Computed values

crystal  symmetry  system  functional  remark  DOS within ~0.2 eV of E_F [states/eV per atom]
W2CO  #156  (11-20)-oriented surface, film thickness 4.4 Å  PBE  doubtful  0.315